Calculated properties

Compound; Symmetry; System; Theory; Remark; Specific surface energy [J/m2]
Mg₂LaPd₂(1 0 0) surface; I4/mmm, #139; 4.1 Å thick layer; DFT (PBEsol); -; 1.06
Pb₃SnO₆(112̄0) surface; R3̄, #148; 5.9 Å thick layer; r²SCAN+rVV10; doubtful: it includes the strain energy of another functional's geometry; 0.81
Mg2Nb2O7; C2/m; (010) surface, 4.4 Å film; DFT (PBEsol); -; 0.76
LiRuO₃(0 0 1) surface; P2₁/m, #11; 21.3 Å thick layer; DFT (r2SCAN); -; 0.91
EuZnSbF(1 0 1) surface; P4/nmm, #129; 7.7 Å thick layer; DFT (r2SCAN); doubtful: it includes the strain energy of another functional's geometry; 0.59
CoGe(0 0 1) surface; Pnma, #62; 12.1 Å thick layer; DFT (r2SCAN); -; 1.98
ThCr2Si2-type BaRu₂As₂(1 0 1) surface; -; 11.8 Å thick layer; DFT (r2SCAN); -; 1.32
CaAg2In; P63/mmc; (10-10) surface, 12.3 Å film; DFT (r2SCAN); -; 0.96
Y₂PTe(112̄0) surface; P6₃/mmc, #194; 6.1 Å thick layer; DFT (PBEsol); -; 1.28
LaNbPO; P4/nmm; (100) surface, 12.0 Å film; DFT (PBEsol); -; 1.51
CdZn₂S₂Se(112̄0) surface; R3m, #160; 3.9 Å thick layer; DFT (PBEsol); -; 0.29
Fe₃Pt₂Ni(1 0 0) surface; C2/m, #12; 6.4 Å thick layer; EAM (force field); -; 2.55
CoPd₄Al₅(1 1 0) surface; P4/mmm, #123; 6.3 Å thick layer; DFT (PBEsol); -; 1.58
CeY₃S₆(0 1 0) surface; P2₁/m, #11; 3.9 Å thick layer; DFT (r2SCAN); -; 0.53
PtPd₅GeSi₂(0 1 0) surface; Amm2, #38; 22.3 Å thick layer; SevenNet-l3i5 (machine-learned potential); -; 1.22
Ti3Sn; Cmcm; (110) surface, 5.0 Å film; r²SCAN+D3(BJ)+SOC; doubtful: it includes the strain energy of another functional's geometry; 1.96
Ni₂ZrGe₂(1 0 0) surface; P4/nmm, #129; 5.7 Å thick layer; DFT (LDA); doubtful: it includes the strain energy of another functional's geometry; 1.85
TaNbWMo(1 1 0) surface; P4mm, #99; 6.8 Å thick layer; MACE-MPA-0 (machine-learned potential); -; 2.77
YZr₅Zn₆(0 0 1) surface; Immm, #71; 14.1 Å thick layer; HISS; doubtful: it includes the strain energy of another functional's geometry; 1.91
Pd6Cu2Ge; P-62m; (10-10) surface, 6.3 Å film; HSE03; doubtful: it includes the strain energy of another functional's geometry; 1.31
Ni₅In(1 0 0) surface; Cmmm, #65; 5.5 Å thick layer; DFT (r2SCAN); doubtful; 2.00
Mg₂Si(1 0 0) surface; P4/nmm, #129; 6.2 Å thick layer; r²SCAN+rVV10; doubtful: it includes the strain energy of another functional's geometry; 1.02
Sc₄TiN₅(1 1 0) surface; I4/mmm, #139; 8.8 Å thick layer; PET-OMAD-S (machine-learned potential); -; 1.31
CaCu2As2; P-3m1; (11-20) surface, 8.0 Å film; DFT (LDA); doubtful: it includes the strain energy of another functional's geometry; 0.91
CsPbCl2Br; P4/mbm; (101) surface, 9.4 Å film; r²SCAN+D3(BJ); doubtful: it includes the strain energy of another functional's geometry; 0.25
K₂IrCl₂Br₄(0 0 1) surface; C2/m, #12; 11.7 Å thick layer; hybrid DFT (HSE06); doubtful: it includes the strain energy of another functional's geometry; 0.06
InAl₂AsSb₂(1 0 0) surface; Imm2, #44; 10.8 Å thick layer; DFT (PBEsol); -; 0.60
GaAl₂As₃(112̄0) surface; P3m1, #156; 4.0 Å thick layer; PBEsol+D3(BJ); doubtful: it includes the strain energy of another functional's geometry; 0.87
SrBe₂P₂(1 0 1) surface; I4/mmm, #139; 10.5 Å thick layer; DFT (r2SCAN); -; 0.77
Y₆GaSn₂(101̄0) surface; P6̄2m, #189; 7.1 Å thick layer; optB88-vdW; doubtful: it includes the strain energy of another functional's geometry; 1.24
Mg₅Bi(101̄0) surface; R32, #155; 8.0 Å thick layer; DFT (PBEsol); -; 0.63
Ga₄AlN₂P₃(112̄0) surface; R3m, #160; 7.2 Å thick layer; hybrid DFT (HSE06); doubtful: it includes the strain energy of another functional's geometry; 0.49